Simulation summary

compound; space group; observed; theory; result
Ba2MgMo4O22Se4; #1; -; r²SCAN+U shifted to the HSE06 gap; "long-wavelength refractive index 2.04; ε∞ 4.16; refractive index at 589 nm 2.13; static electronic birefringence 0.062; optical birefringence at 589 nm 0.046; direct absorption onset at α = 1 μm⁻¹ 2.33 eV"
O5V2; #63; O5V2 (Pmmn): refractive index = 2.42, electronic permittivity = 4; r²SCAN+rVV10 shifted to the HSE06 gap; "long-wavelength refractive index 2.10; ε∞ 4.42; refractive index at 589 nm 2.19; static electronic birefringence 0.066; optical birefringence at 589 nm 0.073; Abbe's number 17"
BiSe2; #1; -; r²SCAN shifted to the HSE06 gap + SOC; "long-wavelength refractive index 3.95; ε∞ 15.6; refractive index at 589 nm 4.42; static electronic birefringence 0.475; optical birefringence at 589 nm 0.942; direct absorption onset at α = 1 μm⁻¹ 1.08 eV"
AgNd3Se7Si; #173; -; r²SCAN+rVV10 shifted to the HSE06 gap; "long-wavelength refractive index 2.78; ε∞ 7.74; refractive index at 589 nm 3.03; static electronic birefringence 0.062; optical birefringence at 589 nm 0.099; direct absorption onset at α = 1 μm⁻¹ 2.68 eV"
RbAuBrCl2; C2/m; -; r²SCAN+rVV10 shifted to the HSE06 gap; "long-wavelength refractive index 2.58; ε∞ 6.65; static electronic birefringence 1.006; optical birefringence at 589 nm 0.331; direct absorption onset at α = 1 μm⁻¹ 1.23 eV; computed onset–gap separation (E_onset − E_gap) 0.09 eV"
Au2BiNa4Sb; #38; -; r²SCAN shifted to the HSE06 gap + SOC; "long-wavelength refractive index 4.22; ε∞ 17.8; refractive index at 589 nm 3.23; static electronic birefringence 2.247; optical birefringence at 589 nm 1.497; direct absorption onset at α = 1 μm⁻¹ 0.56 eV"
BiHfO6Sb; #163; -; r²SCAN shifted to the HSE06 gap + SOC; "long-wavelength refractive index 2.16; ε∞ 4.65; refractive index at 589 nm 2.23; static electronic birefringence 0.044; optical birefringence at 589 nm 0.037; Abbe's number 19"
F7Tl3W; #160; -; r²SCAN+U shifted to the HSE06 gap; "long-wavelength refractive index 1.88; ε∞ 3.55; refractive index at 589 nm 1.98; static electronic birefringence 0.072; optical birefringence at 589 nm 0.131; direct absorption onset at α = 1 μm⁻¹ 2.17 eV"
hexagonal BrHg2N; -; -; r²SCAN+rVV10 shifted to the HSE06 gap; "long-wavelength refractive index 2.16; ε∞ 4.65; refractive index at 589 nm 2.26; static electronic birefringence 0.012; optical birefringence at 589 nm 0.017; direct absorption onset at α = 1 μm⁻¹ 3.16 eV"
AgAlSeTe; #24; -; r²SCAN+rVV10 shifted to the HSE06 gap; "long-wavelength refractive index 2.59; ε∞ 6.70; refractive index at 589 nm 2.87; static electronic birefringence 0.046; optical birefringence at 589 nm 0.038; direct absorption onset at α = 1 μm⁻¹ 2.16 eV"
Cl3HgSc; #148; -; r²SCAN+rVV10 shifted to the HSE06 gap; "long-wavelength refractive index 1.96; ε∞ 3.85; refractive index at 589 nm 2.09; static electronic birefringence 0.051; optical birefringence at 589 nm 0.059; direct absorption onset at α = 1 μm⁻¹ 2.23 eV"
Tl2BiP2S7; C2/c; -; r²SCAN+rVV10 shifted to the HSE06 gap; "long-wavelength refractive index 2.62; ε∞ 6.85; refractive index at 589 nm 2.83; static electronic birefringence 0.181; optical birefringence at 589 nm 0.240; Abbe's number 8.9"
O4SiSm2Te; #57; -; r²SCAN shifted to the HSE06 gap; "long-wavelength refractive index 2.36; ε∞ 5.56; refractive index at 589 nm 2.50; static electronic birefringence 0.052; optical birefringence at 589 nm 0.091; Abbe's number 12"
Fe2RbSe3; #63; -; r²SCAN+rVV10 shifted to the HSE06 gap; "long-wavelength refractive index 2.58; ε∞ 6.66; refractive index at 589 nm 3.15; static electronic birefringence 0.348; optical birefringence at 589 nm 0.600; direct absorption onset at α = 1 μm⁻¹ 2.20 eV"
BaF7TiZn; #14; -; r²SCAN+U shifted to the HSE06 gap; "long-wavelength refractive index 1.55; ε∞ 2.41; refractive index at 589 nm 1.56; static electronic birefringence 0.025; optical birefringence at 589 nm 0.026; Abbe's number 74"
Al5CuTe8; #5; -; r²SCAN+rVV10 shifted to the HSE06 gap; "long-wavelength refractive index 2.76; ε∞ 7.63; refractive index at 589 nm 3.09; static electronic birefringence 0.012; optical birefringence at 589 nm 0.052; direct absorption onset at α = 1 μm⁻¹ 2.22 eV"
Ag3F4Li; #31; -; r²SCAN shifted to the HSE06 gap; "long-wavelength refractive index 1.75; ε∞ 3.05; refractive index at 589 nm 1.81; static electronic birefringence 0.066; optical birefringence at 589 nm 0.087; direct absorption onset at α = 1 μm⁻¹ 2.66 eV"
AtO6RhSr; #149; -; r²SCAN shifted to the HSE06 gap; "long-wavelength refractive index 2.85; ε∞ 8.13; static electronic birefringence 1.042; optical birefringence at 589 nm 0.216; direct absorption onset at α = 1 μm⁻¹ 1.66 eV; computed onset–gap separation (E_onset − E_gap) 0.19 eV"
Ag2Ba2CuF14Mg; #15; -; r²SCAN shifted to the HSE06 gap; "long-wavelength refractive index 2.96; ε∞ 8.78; refractive index at 589 nm 1.70; static electronic birefringence 1.558; optical birefringence at 589 nm 0.510; direct absorption onset at α = 1 μm⁻¹ 0.68 eV"
BaMnO6U; #149; -; r²SCAN+U shifted to the HSE06 gap; "long-wavelength refractive index 2.08; ε∞ 4.31; refractive index at 589 nm 2.15; static electronic birefringence 0.178; optical birefringence at 589 nm 0.208; Abbe's number 19"
C17H14O7; #2; -; r²SCAN+rVV10 shifted to the HSE06 gap; "long-wavelength refractive index 1.90; ε∞ 3.62; refractive index at 589 nm 2.07; static electronic birefringence 0.684; optical birefringence at 589 nm 1.006; direct absorption onset at α = 1 μm⁻¹ 2.72 eV"
H2PbS2; #6; -; r²SCAN shifted to the HSE06 gap + SOC; "long-wavelength refractive index 2.56; ε∞ 6.58; refractive index at 589 nm 3.07; static electronic birefringence 0.296; optical birefringence at 589 nm 0.710; direct absorption onset at α = 1 μm⁻¹ 1.63 eV"
CaCuScTe2S; Cmcm; -; r²SCAN shifted to the HSE06 gap; "long-wavelength refractive index 3.04; ε∞ 9.26; refractive index at 589 nm 3.42; static electronic birefringence 0.201; optical birefringence at 589 nm 0.256; direct absorption onset at α = 1 μm⁻¹ 1.48 eV"
Ca3PbTe4; #65; -; r²SCAN+rVV10 shifted to the HSE06 gap; "long-wavelength refractive index 2.72; ε∞ 7.43; refractive index at 589 nm 3.01; static electronic birefringence 0.022; optical birefringence at 589 nm 0.050; Abbe's number 7.6"